formula & system & theory & remark & ⁷¹Ga quadrupolar coupling constant C_Q [MHz] \\
\hline
amorphous InGaZnO4 (cooled at 270 K/ps) & Ga atom (bonded to 4 O at 1.83 to 1.88 Å), defect-free, quenched sample 4 & HSE06 on r2SCAN geometries & such values missed their lab check; a learned potential made the glass & -18.6 \\